monoclinic HfO2 (space group P21/c), Nb on Hf's site next to a vacancy of O, charge +2, spin 1/2, on the O site with 3 Hf at a mean 2.08 Å, about C1 symmetry, nucleus: O with 3 Hf at 2.17 to 2.24 Å and 1 Nb at 2.18 Å, 2.18 Å from the atom with the most spin
functional: hybrid DFT (HSE06)
smallest-magnitude principal value of the ¹⁷O hyperfine tensor: -4.46 MHz
principal component of A(¹⁷O) with the second-largest magnitude: -4.53 MHz
oxygen-17 hyperfine interaction tensor eigenvalue farthest from zero: -11.4 MHz
A_iso^core(¹⁷O): 1.23 MHz

α-Al₂O₃, Mg–F defect pair (Mg_Al–F_O), charge -1, spin 1/2, about C1 symmetry, nucleus: O with 4 Al at 1.86 to 1.99 Å, 1.9 Å from the atom with the most spin
functional: hybrid DFT (HSE06)
remark: this charge is never the stable one
smallest-magnitude principal value of the ¹⁷O hyperfine tensor: -61.4 MHz
principal component of A(¹⁷O) with the second-largest magnitude: -61.5 MHz
oxygen-17 hyperfine interaction tensor eigenvalue farthest from zero: -70.9 MHz
A_iso^core(¹⁷O): 1.13 MHz